Crystal & Space group & System & Method & Bader charge on Cr [e] & Cr magnetic moment [μB] & Trace of the relaxation volume tensor [Å3] & Shortest chromium-nitrogen distance [Å] & Shortest chromium-vanadium distance [Å] \\
\hline
VN & P-6m2 & chromium interstitial & r²SCAN & 0.41 & 0 & 17.3 & 1.65 & 2.12 \\